Simulation summary

crystal, space group, system, functional, result
Ta2WMoC4, Amm2, "neutral C vacancy (next to 2 Mo, 3 Ta and 1 W), 24-atom cell", PBE, mean density of states in a window of roughly ±0.4 eV centred on E_F 0.474 states/eV per atom
ZrWSe2Te2, "P3m1, #156", "point defect Ga_Zr, 1 in 4", PBE, mean density of states in a window of roughly ±0.4 eV centred on E_F 0.196 states/eV per atom
RuB2, "Pmmn, #59", "point defect Co_Ru, 1 in 8", SCAN, mean density of states in a window of roughly ±0.4 eV centred on E_F 0.283 states/eV per atom
Pt3S2Se4, "P-3m1, #164", -, GFN1-xTB (tight binding), mean density of states in a window of roughly ±0.4 eV centred on E_F 0.316 states/eV per atom
HfZrN2, "Pm, #6", "point defect Va_Hf^{×} (site 1 of 3), 24-atom cell", LDA, mean density of states in a window of roughly ±0.4 eV centred on E_F 0.261 states/eV per atom
HfC, I4/mmm, "N substituting for C, under +1% of biaxial strain in the (001) plane, 25% N", PBEsol, mean density of states in a window of roughly ±0.4 eV centred on E_F 0.176 states/eV per atom
Ti4CrWN6, "C2/m, #12", -, LDA, mean density of states in a window of roughly ±0.4 eV centred on E_F 0.518 states/eV per atom; spin polarization near E_F 8.06 %; maximum spin magnetic moment on a single atom 1.703 Bohr magnetons
Ni3Sn-type LaAl3, -, -, PBEsol, mean density of states in a window of roughly ±0.4 eV centred on E_F 0.350 states/eV per atom; highest zone-center phonon frequency of the computed cell 318.8 cm^-1